Ru(10-10) with 1.1 Cl per nm² on its terrace, etch step *RuO3 + *Cl → RuO3Cl(g) (the Ru is an adatom, and takes Cl from the terrace), 0.92 nm² cell | RPBE//r²SCAN+rVV10 (remark: not checked against measurements; its electronic state is in doubt; r2SCAN+rVV10's magnetism here may be an artefact; the open-shell product is less sure) | ΔE_r for forming the separated products: 5.87 eV | desorption energy of the gaseous reaction product: 5.61 eV
C54-TiSi2(111) surface step SiH2I2(a) → SiH2I(a) + I(a) (Si-terminated, 3.7 N(CH3)2/nm² preadsorbed), 1.36 nm² cell | rev-vdW-DF2 (remark: not checked against measurements; it may split as it lands) | Δ_rE for separately adsorbed species: -0.47 eV